r2SCAN predicts that TmMg2 [P63/mmc] has a plasma frequency of 3.56 eV, a Fermi velocity vF (rms) of 3.83 ×10⁵ m/s, a ρ0 × λ of 15.6 ×10⁻¹⁶ Ω m², a minimum plasma frequency of 3.43 eV, a largest principal value of ωp of 3.62 eV and a resistivity × MFP along the best axis of 15.1 ×10⁻¹⁶ Ω m².
r2SCAN predicts that Ti6CON [P42nm] has a plasma frequency of 2.99 eV, a Fermi velocity vF (rms) of 3.01 ×10⁵ m/s, a ρ0 × λ of 17.3 ×10⁻¹⁶ Ω m², a minimum plasma frequency of 2.44 eV, a largest principal value of ωp of 3.87 eV and a resistivity × MFP along the best axis of 10.6 ×10⁻¹⁶ Ω m².